Calculated properties

With rev-vdW-DF2//r2SCAN+rVV10, we obtain for the reaction Al(Me2amd)* + 2 F* → Al vacancy + AlF2(Me2amd)(g) (Me2amd = N,N'-dimethylacetamidinate) at a top Al atom (originally bonded to 6 F) on α-AlF₃(011̄2), six-coordinated site (1.92 nm² surface cell) (remark: not checked against measurements) an E_des of the etch product of 5.27 eV.
Calculations on Ge(100)-(2×1), with one OH and one H on each dimer, and every OH on the same side of the row, after replacing 0.8 OH per nm² by F (1.28 nm² cell) with r2SCAN+rVV10 yield a back-bond scission count per cell of 0.
With ωB97M-V/SMD//B3LYP-D4, we obtain for the aqueous cleavage of the Si-O bond of Si(CH₂CH₂CF₃)(OH)₂-OSiH₃ (a cluster model of a low-k film or a silane's monolayer) by HF₂⁻ (associative attack at 1 molar etchant, with 3 more water molecules included explicitly) (remark: this method missed its lab check) a ΔGRC relative to isolated reactants (T = 25 °C) of 23.1 kJ mol⁻¹, a ΔG‡(TS1) vs. separated reactants (Si–F formation, 25 °C) of 52.2 kJ mol⁻¹, a free energy ΔG of the reaction intermediate referenced to infinitely separated reactants (adduct, 25 °C) of 45.3 kJ mol⁻¹, a Gibbs energy of the Si–O cleavage/H-transfer transition state TS2 at 25 °C relative to the reactants at infinite separation of 48.5 kJ mol⁻¹ and a ΔGPC relative to isolated reactants (T = 25 °C) of 14.4 kJ mol⁻¹.
With r2SCAN-D4//ωB97X-D3(BJ), we obtain for the gas-phase dissociative ionization e⁻ + MgCpPh → MgCp + Ph⁺ + 2 e⁻ (remark: not checked against measurements) a thermodynamic energy threshold E_thr at 0 K of 11.09 eV.
Calculations on La on Al's site next to interstitial O in α-Al2O3 (space group R-3c) (charge -1, spin 1/2, about C1 symmetry, nucleus: Al with 7 O at 1.84 to 2.12 Å, 1.85 Å from the atom with the most spin) with r2SCAN on HSE06 geometries (remark: this charge is never the stable one) yield a quadrupole coupling constant CQ(²⁷Al) of 3.13 MHz and a Voronoi spin population of the atom of -0.006 electrons.
Calculations on F_S in free-standing puckered monolayer GeS with r2SCAN+rVV10+SOC (remark: the same atoms are lower as another defect; such values missed their lab check) yield an ε(0/−) − Ev of 1.28 eV, an Ec − ε(0/−) of 0.68 eV and a CTL (0/-1) w.r.t. vacuum of -4.06 eV.
With r²SCAN, we obtain for an O atom (bonded to 1 In and 3 Zn; 3.42 Å from the defect) at an O vacancy (charge +2; the missing O was bonded to 2 In and 2 Zn; nearest metals Zn at 2.1 Å, Zn at 2.3 Å, In at 2.4 Å, In at 2.4 Å and Zn at 2.8 Å) in a-In-Zn-O (cation ratio In:Zn = 1:2) (remark: such values missed their lab check; a learned potential made the glass; includes a lasting rearrangement of the glass) a C_Q(¹⁷O) of -1.85 MHz and a η (EFG) of 0.85.
Calculations on the reaction NH2N(CH3)2(g) → NH2* + N(CH3)2* (dissociative adsorption; NH2 goes to the As atom and N(CH3)2 to the Ga atom) at two bonded surface atoms (bare Ga and bare As) on clean GaAs(110) (1.35 nm² cell) with rev-vdW-DF2//r2SCAN+rVV10 (remark: not checked against measurements) yield a ΔE_ads before reaction (negative if bound) of -1.24 eV and a ΔE_rxn from the separated reactants to the product of -1.04 eV.
Calculations on one Ne atom in LaAlO₃ (amorphous) (at one cell's bottleneck, in a ring of 1 Al, 3 La and 4 O atoms, centred 1.68 Å from the nearest atom of the undisturbed glass, closest contact Ne to O 2.40 Å) with rev-vdW-DF2 on r2SCAN+rVV10 geometries (remark: not checked against measurements; a learned potential made the glass; bonds of the glass change; a structure isn't fully relaxed; a lower site may be missing) yield an overall diffusion barrier along the optimal minimum-energy path (MEP) through the glass, referenced to the lowest-energy site of 1.22 eV.
With G0W0@ωB97X-D3(BJ)//ωB97X-D3(BJ), we obtain for gaseous TiF4(NCMe) (name: (acetonitrile)tetrafluorotitanium) (remark: not checked against measurements) an ionisation energy of occupied level 7, counted from the highest, degenerate levels grouped of 15.6 eV, an ionisation energy of occupied level 8, counted from the highest, degenerate levels grouped of 15.8 eV, an ionisation energy of occupied level 9, counted from the highest, degenerate levels grouped of 16.5 eV, an ionisation energy of occupied level 10, counted from the highest, degenerate levels grouped of 17.3 eV, an ionisation energy of occupied level 11, counted from the highest, degenerate levels grouped of 18.7 eV and an ionisation energy of occupied level 12, counted from the highest, degenerate levels grouped of 26.2 eV.
With rev-vdW-DF2, we obtain for dissociation of adsorbed SiH₃Cl into SiH₂Cl* and H* on the Ru/Si-terminated (110) surface of CsCl-type RuSi at an extra Si precoverage of 14.4 nm⁻² (surface cell area 0.97 nm²) (remark: this method missed its lab check on clean surfaces' barriers; the surface itself rearranges) a reverse activation energy relative to the separately adsorbed products of 1.15 eV.
Calculations on gaseous SiEtCl2 (name: dichloro(ethyl)silicon) with binary-encounter-Bethe (BEB) theory on G0W0 levels//ωB97X-D3(BJ) (remark: not checked against measurements) yield a total cross section for ionization by electron impact at 10 eV of 0.161 Å², a total cross section for ionization by electron impact at 12 eV of 0.461 Å², a total cross section for ionization by electron impact at 15 eV of 2.28 Å², a total cross section for ionization by electron impact at 20 eV of 6.18 Å², a total cross section for ionization by electron impact at 30 eV of 11.5 Å² and a total cross section for ionization by electron impact at 50 eV of 15.4 Å².